{"compound": "S diffusion along the coincidence interface of Cu(111) with Si-terminated 3C-SiC(111)", "system": "lattices matched 13:9 by surface cells, in-plane rotation 13.9°, SiC lattice strained to fit by -1.4% and -1.4%", "method": "RPBE", "remark": "the same calculation in r2SCAN missed its lab check; an idealized interface", "migration barrier of the pair of substitutional S and a vacancy on Cu sites (along [-101]) [eV]": 1.18, "migration barrier of the pair of substitutional S and a vacancy on Cu sites (along [1-21]) [eV]": 1.18}